First-principles data

GeHf5N8 (I-4), (001) plane strained biaxially by -2% by DFT-PBE (remark: doubtful) → E_strain 32.16 meV atom⁻¹
4H-carborundum, (0001) plane strained biaxially by -3% by PET-OMat-S (machine-learned potential) → E_strain 36.58 meV atom⁻¹, average in-plane stress (σ_xx + σ_yy)/2 (tensile > 0) -19.62 GPa
MgZnGe2O6 (R3), -1.2% uniaxial strain parallel to [11-20] by MACE-MPA-0 (machine-learned potential) → E_strain 1.159 meV atom⁻¹, axial stress under uniaxial loading (tensile positive) -3.026 GPa
GeSc2Se2Te2 (I-4m2), +2% uniaxial strain parallel to [100] by DFT-PBEsol → E_strain 4.032 meV atom⁻¹, axial stress under uniaxial loading (tensile positive) 2.496 GPa